| crystal | symmetry | case | method | remark | result |
|---|---|---|---|---|---|
| gas-phase dissociative ionization e⁻ + B(vinyl) → B + C2H3⁺ + 2 e⁻ | - | - | CCSD(T)//ωB97X-D3(BJ) | not checked against measurements | thermochemical threshold energy at 0 K 12.84 eV |
| clean Ru(0001) surface | - | pentakis(dimethylamido)tantalum adsorbed on a full inhibitor layer of bis(dimethylamino)dimethylsilane (bound by SiMe2(NMe2)2 → SiC6H17N2* + ½ H2; 1.9 per nm²), less one molecule per cell,, 1.57 nm² cell | transition-state theory on rev-vdW-DF2//r2SCAN+rVV10 | not checked against measurements; with estimated vibrations | Arrhenius activation energy of molecular desorption (250 °C) 0.93 eV; log10 of the rate constant of molecular desorption in s⁻¹ (150 °C) 8.6; log10 of the rate constant of molecular desorption in s⁻¹ (250 °C) 10.7; log10 of the rate constant of molecular desorption in s⁻¹ (350 °C) 12.1 |
| gas-phase SiH(CH3)3···AlH3 adduct formed prior to ligand exchange to SiH2(CH3)2 and AlH2(CH3) | - | singlet | ωB97X-D3(BJ) | - | Al-C distance (bond that the reaction forms) 3.45 Å; Al-C Mayer bond order (bond that the reaction forms) 0.00 |
| near-interface V_O, amorphous SiO2 on 1L MoS2 | - | 2.7 Å into the amorphous SiO2 from interface 1, at a site bonded to 2 Si | HSE06+D3(BJ) | one site in one model | net spin moment (charge state 0) 0.00 μB; shortest distance across the vacancy, Si-Si (charge state 0) 2.43 Å |
| gas-phase ion-pair formation e⁻ + Ge(SiMe3)Cl3 → Ge(SiMe3)Cl2⁺ + Cl⁻ + e⁻ | - | - | ωB97M-V//ωB97X-D3(BJ) | not checked against measurements | thermochemical threshold energy at 0 K 7.22 eV |
| amorphous phase of In-Ga-Zn-O with 3:1:1 cation stoichiometry | - | O atom (bonded to 2 Ga and 1 Zn; 3.98 Å from the defect) at interstitial H (charge +1; as a hydroxyl; nearest metals In at 2.4 Å, In at 2.5 Å, In at 2.6 Å, Ga at 3.1 Å and In at 3.1 Å) | LAK on r2SCAN geometries | such values missed their lab check; a learned potential made the glass | quadrupole coupling C_Q of ¹⁷O 4.52 MHz |
| Al2Sc | Fd-3m, #227 | 0.2 at.% excess Sc | r2SCAN + dilute-defect thermodynamics | this method missed its lab check on diffusion in compounds; a lower path may exist | effective activation energy at 300 °C of diffusion by the Al interstitial, formation plus migration 4.70 eV; effective activation energy at 300 °C of diffusion by the Sc interstitial, formation plus migration 4.35 eV |
| solid Ru2(C5H4Me)2(CO)4 | - | molecular crystal, space group P21/c, 2 formula units per primitive cell | rev-vdW-DF2 | - | density 2.068 g/cm³; lattice constant along the unique axis 11.897 Å |
| the gas-phase dissociative electron attachment e⁻ + IrCp(CO)(PMe3) → IrCp(CO)⁻ + PMe3 | - | - | PBE0-D3(BJ)//ωB97X-D3(BJ) | not checked against measurements | thermochemical threshold energy at 0 K 1.63 eV |
| amorphous InGaZnO4 of low density (5.53 g/cm³) | - | O atom (bonded to 1 In, 1 Ga and 1 Zn; 2.75 Å from the defect) at an O vacancy holding two H (charge 0; as two H on metals; the missing O was bonded to 1 Ga and 2 Zn; nearest metals Zn at 1.7 Å, Ga at 2.2 Å, Zn at 2.6 Å, Zn at 3.3 Å and Ga at 3.7 Å) | LAK on r2SCAN geometries | such values missed their lab check; a learned potential made the glass; includes a lasting rearrangement of the glass | quadrupole coupling C_Q of ¹⁷O 3.70 MHz |
| amorphous Al2O3 on bixbyite In2O3(001) | - | mean line of the regular Al atoms inside the amorphous Al2O3 in a stack | HSE06 ΔSCF | one small model of the interface | core-level Al 2p binding energy (from the valence band maximum of bixbyite In2O3, calibrated to one measured line) 71.86 eV |
| isolated N⁰–Cu⁰ atom pair | - | lowest electronic state found, spin-unrestricted | scalar-relativistic r2SCAN | - | expectation value of S² (0.4 Å apart) 2.01; expectation value of S² (0.45 Å apart) 2.03; expectation value of S² (0.5 Å apart) 2.02; expectation value of S² (0.6 Å apart) 2.02; expectation value of S² (0.7 Å apart) 2.01; expectation value of S² (0.8 Å apart) 2.01 |
| (110)-oriented NiAl with a clean surface | - | etch step CH3F(g) → CH3 (on 1 Al and 2 Ni) + F (on 1 Al) (CH3F breaking its C-F bond), 0.92 nm² cell | RPBE//r2SCAN+rVV10 | not checked against measurements | activation barrier (from the adsorbed state) 0.75 eV; transition-state energy (relative to the separated reactants) 0.90 eV; reverse barrier 1.65 eV; overall barrier (largest rise from any state to a later one) 0.90 eV |
| HF-adsorbed fluorinated w-ZnO(10-10) (rearranged, with surface F, 6.0 HF/nm²) | - | 1.34 nm² cell | r2SCAN+rVV10 | a rebuilt layer, which a real surface needn't reach; from a provisional projection | mean ICOHP of the intact back bonds to Zn before the modification (lifted surface O bonded to 1 H of the added atoms) -1.80 eV; mean ICOHP of the intact back bonds to Zn after the modification (lifted surface O bonded to 1 H of the added atoms) -2.12 eV |
| Mg at the coincidence boundary between Cu (111) and Ru (0001) | - | one solute atom per 0.72 nm², matched at 13:12 surface cells, rotated by 16.1°, Ru strained by -2.7% and -2.7% | r²SCAN | this method missed its lab check; an idealized interface, with no sites tried inside the Ru; the conductor would break within itself first | Rice-Wang change in the work of separation per solute atom (negative if embrittling) (solute on the Cu fracture surface) -0.38 eV; change in the work of separation per area (solute on the Cu fracture surface) -0.08 J/m² |
| metal-ferroelectric-metal stack of (001)-oriented P4mm PbTiO3 and Pt(001) electrodes at zero bias | - | 17 cation planes thick, ending in PbO, fcc Pt strained to fit the film, abrupt single-domain model, with Ca in place of all the outermost cations at its top interface, polarized away from the top interface | TASK on r2SCAN+rVV10 geometries | not checked against measurements | out-of-plane electric field in the film (negative if it opposes the polarization) -2.1 MV/cm |